[r2SCAN+rVV10] amorphous In₀.₆₇Si₀.₁₅Sn₀.₁Zn₀.₀₈O₁.₅₉ (remark: a learned potential made the glass; this method failed its lab check; its conductivities tend to be low): Allen–Feldman thermal conductivity κAF at T = 100 K = 0.410 W m⁻¹ K⁻¹, Allen–Feldman thermal conductivity κAF at T = 150 K = 0.534 W m⁻¹ K⁻¹, Allen–Feldman thermal conductivity κAF at T = 200 K = 0.617 W m⁻¹ K⁻¹, Allen–Feldman thermal conductivity κAF at T = 250 K = 0.674 W m⁻¹ K⁻¹, Allen–Feldman thermal conductivity κAF at T = 400 K = 0.760 W m⁻¹ K⁻¹, Allen–Feldman thermal conductivity κAF at T = 500 K = 0.786 W m⁻¹ K⁻¹
[r2SCAN+rVV10] amorphous Hf₀.₅₇Nb₀.₂₃Ti₀.₂O₂.₁₂ (remark: a learned potential made the glass; this method failed its lab check; its conductivities tend to be low): Allen–Feldman thermal conductivity κAF at T = 600 K = 1.01 W m⁻¹ K⁻¹
[r2SCAN+rVV10] amorphous Ti₀.₆₇W₀.₂₄Si₀.₀₉O₂.₂₄ (remark: a learned potential made the glass; this method failed its lab check; its conductivities tend to be low): Allen–Feldman thermal conductivity κAF at T = 100 K = 0.385 W m⁻¹ K⁻¹, Allen–Feldman thermal conductivity κAF at T = 150 K = 0.538 W m⁻¹ K⁻¹, Allen–Feldman thermal conductivity κAF at T = 200 K = 0.650 W m⁻¹ K⁻¹, Allen–Feldman thermal conductivity κAF at T = 250 K = 0.733 W m⁻¹ K⁻¹, Allen–Feldman thermal conductivity κAF at T = 400 K = 0.879 W m⁻¹ K⁻¹, Allen–Feldman thermal conductivity κAF at T = 500 K = 0.928 W m⁻¹ K⁻¹
[r2SCAN+rVV10] amorphous Si-C (41 at.% C, balance Si, density 2.500 g/cm³) (remark: a learned potential made the glass; this method failed its lab check; its conductivities tend to be low): Allen–Feldman thermal conductivity κAF at T = 600 K = 1.15 W m⁻¹ K⁻¹
[r2SCAN+rVV10] amorphous Te₀.₃₇Se₀.₂₈Ge₀.₂Sb₀.₁₅ (remark: a learned potential made the glass; this method failed its lab check; its conductivities tend to be low): Allen–Feldman thermal conductivity κAF at T = 600 K = 0.138 W m⁻¹ K⁻¹
[r2SCAN+rVV10] amorphous Al₀.₆₉Ge₀.₁₄Si₀.₀₉B₀.₀₈O₁.₆₂ (remark: a learned potential made the glass; this method failed its lab check; its conductivities tend to be low): Allen–Feldman thermal conductivity κAF at T = 100 K = 0.478 W m⁻¹ K⁻¹, Allen–Feldman thermal conductivity κAF at T = 150 K = 0.724 W m⁻¹ K⁻¹, Allen–Feldman thermal conductivity κAF at T = 200 K = 0.911 W m⁻¹ K⁻¹, Allen–Feldman thermal conductivity κAF at T = 250 K = 1.05 W m⁻¹ K⁻¹, Allen–Feldman thermal conductivity κAF at T = 400 K = 1.28 W m⁻¹ K⁻¹, Allen–Feldman thermal conductivity κAF at T = 500 K = 1.35 W m⁻¹ K⁻¹
[r2SCAN+rVV10] amorphous Si₀.₄₇B₀.₃₄P₀.₁₉O₁.₉₃ (remark: a learned potential made the glass; this method failed its lab check; its conductivities tend to be low): Allen–Feldman thermal conductivity κAF at T = 100 K = 0.370 W m⁻¹ K⁻¹, Allen–Feldman thermal conductivity κAF at T = 150 K = 0.504 W m⁻¹ K⁻¹, Allen–Feldman thermal conductivity κAF at T = 200 K = 0.601 W m⁻¹ K⁻¹, Allen–Feldman thermal conductivity κAF at T = 250 K = 0.674 W m⁻¹ K⁻¹, Allen–Feldman thermal conductivity κAF at T = 400 K = 0.814 W m⁻¹ K⁻¹, Allen–Feldman thermal conductivity κAF at T = 500 K = 0.869 W m⁻¹ K⁻¹
[r2SCAN+rVV10] amorphous Nb₀.₅Ta₀.₅Ox (remark: a learned potential made the glass; this method failed its lab check; its conductivities tend to be low): Allen–Feldman thermal conductivity κAF at T = 100 K = 0.368 W m⁻¹ K⁻¹, Allen–Feldman thermal conductivity κAF at T = 150 K = 0.499 W m⁻¹ K⁻¹, Allen–Feldman thermal conductivity κAF at T = 200 K = 0.590 W m⁻¹ K⁻¹, Allen–Feldman thermal conductivity κAF at T = 250 K = 0.655 W m⁻¹ K⁻¹, Allen–Feldman thermal conductivity κAF at T = 400 K = 0.765 W m⁻¹ K⁻¹, Allen–Feldman thermal conductivity κAF at T = 500 K = 0.801 W m⁻¹ K⁻¹
[r2SCAN+rVV10] amorphous B61C31N8 at 1.539 g/cm³ (remark: a learned potential made the glass; this method failed its lab check; its conductivities tend to be low): Allen–Feldman thermal conductivity κAF at T = 600 K = 1.53 W m⁻¹ K⁻¹
[r2SCAN+rVV10] amorphous Zn₀.₇₄Al₀.₁₈Sn₀.₀₈O₁.₁₇ (remark: a learned potential made the glass; this method failed its lab check; its conductivities tend to be low): Allen–Feldman thermal conductivity κAF at T = 600 K = 0.821 W m⁻¹ K⁻¹
[r2SCAN+rVV10] amorphous Se₀.₅₃Sb₀.₂₇Ge₀.₂ (remark: a learned potential made the glass; this method failed its lab check; its conductivities tend to be low): Allen–Feldman thermal conductivity κAF at T = 600 K = 0.157 W m⁻¹ K⁻¹
[r2SCAN+rVV10] amorphous Se₀.₉₅Si₀.₀₅ (remark: a learned potential made the glass; this method failed its lab check; its conductivities tend to be low): Allen–Feldman thermal conductivity κAF at T = 100 K = 0.122 W m⁻¹ K⁻¹, Allen–Feldman thermal conductivity κAF at T = 150 K = 0.127 W m⁻¹ K⁻¹, Allen–Feldman thermal conductivity κAF at T = 200 K = 0.129 W m⁻¹ K⁻¹, Allen–Feldman thermal conductivity κAF at T = 250 K = 0.131 W m⁻¹ K⁻¹, Allen–Feldman thermal conductivity κAF at T = 400 K = 0.132 W m⁻¹ K⁻¹, Allen–Feldman thermal conductivity κAF at T = 500 K = 0.132 W m⁻¹ K⁻¹
[r2SCAN+rVV10] amorphous hafnium aluminum zirconium silicon oxynitride (Al/(Hf+Al+Zr+Si) = 0.2, Zr/(Hf+Al+Zr+Si) = 0.14, Si/(Hf+Al+Zr+Si) = 0.06, N/(N+O) = 0.49) (remark: a learned potential made the glass; this method failed its lab check; its conductivities tend to be low): Allen–Feldman thermal conductivity κAF at T = 100 K = 0.369 W m⁻¹ K⁻¹, Allen–Feldman thermal conductivity κAF at T = 150 K = 0.515 W m⁻¹ K⁻¹, Allen–Feldman thermal conductivity κAF at T = 200 K = 0.632 W m⁻¹ K⁻¹, Allen–Feldman thermal conductivity κAF at T = 250 K = 0.721 W m⁻¹ K⁻¹, Allen–Feldman thermal conductivity κAF at T = 400 K = 0.871 W m⁻¹ K⁻¹, Allen–Feldman thermal conductivity κAF at T = 500 K = 0.919 W m⁻¹ K⁻¹
[r2SCAN+rVV10] amorphous aluminum oxynitride (N/(N+O) = 0.4) (remark: a learned potential made the glass; this method failed its lab check; its conductivities tend to be low): Allen–Feldman thermal conductivity κAF at T = 600 K = 1.94 W m⁻¹ K⁻¹
[r2SCAN+rVV10] amorphous As₀.₄₂Se₀.₃₅Te₀.₂₃ (remark: a learned potential made the glass; this method failed its lab check; its conductivities tend to be low): Allen–Feldman thermal conductivity κAF at T = 100 K = 0.130 W m⁻¹ K⁻¹, Allen–Feldman thermal conductivity κAF at T = 150 K = 0.137 W m⁻¹ K⁻¹, Allen–Feldman thermal conductivity κAF at T = 200 K = 0.140 W m⁻¹ K⁻¹, Allen–Feldman thermal conductivity κAF at T = 250 K = 0.141 W m⁻¹ K⁻¹, Allen–Feldman thermal conductivity κAF at T = 400 K = 0.142 W m⁻¹ K⁻¹, Allen–Feldman thermal conductivity κAF at T = 500 K = 0.143 W m⁻¹ K⁻¹
[r2SCAN+rVV10] amorphous silicon-carbon-hydrogen (49 at.% Si, 40 at.% C and 11 at.% H, density 2.428 g/cm³) (remark: a learned potential made the glass; this method failed its lab check; its conductivities tend to be low): Allen–Feldman thermal conductivity κAF at T = 600 K = 1.21 W m⁻¹ K⁻¹